| Compound | Space group | Case | Theory | Remark | Result |
|---|---|---|---|---|---|
| an isolated pair of neutral Na and Y atoms | - | lowest electronic state found, relative to the separate atoms | scalar-relativistic Hartree-Fock | not checked against measurements | energy relative to the separated atoms at R = 1.1 Å 60.20 eV; energy relative to the separated atoms at R = 1.2 Å 42.88 eV; energy relative to the separated atoms at R = 1.3 Å 30.61 eV; energy relative to the separated atoms at R = 1.4 Å 21.89 eV; energy relative to the separated atoms at R = 1.5 Å 15.77 eV; energy relative to the separated atoms at R = 1.6 Å 11.30 eV |
| C | Fd-3m | substitutional Ti dopant (TiC), neutral, 1e20 defects/cm³ | HSE06 (partly with r2SCAN force constants) + T-matrix and Boltzmann transport | the same calculation in r2SCAN missed its lab check; from a small supercell, whose images affect the defect strongly | lattice thermal conductivity at 300 K with a boundary scattering length of 20 nm 60.4 W/m-K; lattice thermal conductivity at 300 K with a boundary scattering length of 100 nm 151 W/m-K; lattice thermal conductivity at 300 K with a boundary scattering length of 1000 nm 276 W/m-K |